DFT results

Formula & Symmetry & Functional & Remark & E − E(Immm ordering) [meV per atom] \\
\hline
ordered Sn$_{0.75}$Ge$_{0.25}$O$_2$ & Cmmm, No. 65 & BLYP+D3 & doubtful: it includes the strain energy of another functional's geometry & -3.591 \\